Within harmonic transition-state theory on optB88-vdW//rev-vdW-DF2, the MoCl₃–Cl bond-breaking step MoCl₄* → MoCl₃* + Cl* on Si-terminated Mo₃Si(110) with 7.4 CH₃ nm⁻² preadsorbed (simulation cell of 1.35 nm² in the surface plane) (remark: the same calculation in rev-vdW-DF2 missed its lab check on clean surfaces' barriers; the layer has a lower arrangement that the search missed; the layer rearranges into a higher form than its reference, and a lower one may exist; may be too fast, as any rise to the separated fragments isn't counted) is found to have a decadic logarithm of the forward rate coefficient in s⁻¹ at 200 °C of -6.5, a decadic logarithm of the forward rate coefficient in s⁻¹ at 300 °C of -3.8, a decadic logarithm of the forward rate coefficient in s⁻¹ at 400 °C of -1.9 and a log10 γ (reaction probability per gas-phase collision with the surface, no blocking by the layer, 300 °C) of -16.2.
the gas-phase reaction MoO2(acac)2 + cyclo[NHSiH2NHSiH2] → MoO2(cyclo[NSiH2NHSiH2])(acac) + Hacac (second reactant: a molecular model of a silazane ring of two Si; surface modeled: silicon nitride; Hacac: acetylacetone (enol), acac: acetylacetonate) was studied in PBE0-D3(BJ)//ωB97X-D3(BJ) (ωB97X-V for some structures) (remark: not checked against measurements; the saddle lies below the separated products; a structure keeps a stray imaginary mode), where its enthalpy barrier at 298 K with respect to the free reactants on the singlet potential energy surface equals -4.0 kJ/mol.
adsorbed Pd cluster of size n = 4 on Ir(111) (not reacted with the substrate) was studied in RPBE (remark: the same calculation in r2SCAN+rVV10 missed its lab check), where its relative energy of the upright or heaped isomer with respect to the flat-lying isomer equals 1.18 eV.
The band of the wag of SH2 bonded to Zn (mixed with the rock of SH2 bonded to Zn; the higher in wavenumber of 2 such; 2 modes per cell) at the reacting site before the step S-H* + MoO2Cl2 → S-MoO2Cl* + HCl on zinc-blende ZnS(110), with one H2S for each top Zn, a third of them split into SH and H (1.2 nm² cell) was studied in rev-vdW-DF2 (remark: not checked against measurements), where its out-of-plane IR intensity per cell equals 0.1 km/mol.
Within HSE06 ΔSCF on r2SCAN+rVV10 geometries, an F atom (bonded to B, and to Hf of the surface; F-B 1.45 Å, F-surface Hf 2.29 Å) of intact adsorbed BF3 on pristine monoclinic HfO₂(001) (coverage 0.95 × 10¹⁴ cm⁻²) (remark: its lab check passed, but had no case like this; the surface is metastable, as it has a lower form; partly dissociated, with a bond stretched by over 18%; at best metastable, as a reacted form is lower; a bond of the surface opens) is found to have a F 1s core-level binding energy (CLBE, from the surface's pre-adsorption vacuum level, aligned to one measured peak) of 692.15 eV.
Within transition-state theory with Eckart tunneling on ωB97M-V//ωB97X-D3(BJ), the gas-phase oxidative addition WCp2 + SiH2Cl2 → WH(SiHCl2)Cp2 (remark: this method missed its lab check on rates; part of the path wasn't followed, so the barrier may be higher; needs a change of spin, so may be far slower; overstated, as the saddle lies below the reactants; may be far slower at low pressure; strong spin-orbit coupling is left out) is found to have a log10 of the triplet-channel high-pressure limiting rate coefficient in cm³ molecule⁻¹ s⁻¹ at 100 °C of -15.9, a log10 of the triplet-channel high-pressure limiting rate coefficient in cm³ molecule⁻¹ s⁻¹ at 200 °C of -15.7, a log10 of the triplet-channel high-pressure limiting rate coefficient in cm³ molecule⁻¹ s⁻¹ at 300 °C of -15.5 and a log10 of the triplet-channel high-pressure limiting rate coefficient in cm³ molecule⁻¹ s⁻¹ at 400 °C of -15.4.
an S vacancy near the interface of amorphous SiO2 on monolayer MoS2 (1.5 Å into the monolayer MoS2 from interface 2, total charge +1, reaction: H in the S vacancy → the vacancy + H on a nearby anion) was studied in HSE06+D3(BJ) (remark: one path at one site in one model; may include a change elsewhere in the stack; not checked against measurements), where its Ea (forward) equals 1.71 eV, its reverse activation energy equals 1.05 eV and its energy change of the reaction (products minus reactants) equals 0.66 eV.
ClF₃ on clean InP(110) (coverage 0.68 per nm², reacted: split into Cl (on In and P), 2 × F (on In) and F (on P), 3 Cl-F bonds opened) was studied in HSE06-D3//r2SCAN+rVV10 (remark: the same calculation in r2SCAN+rVV10 missed its lab check; other products may be lower), where its energy of reactive adsorption from the gas phase, negative for exothermic adsorption equals -8.58 eV.